Computed values

r2SCAN predicts that CoPd₂Al₃ (P4/mmm) has a net spin moment of 0.11 μB/atom.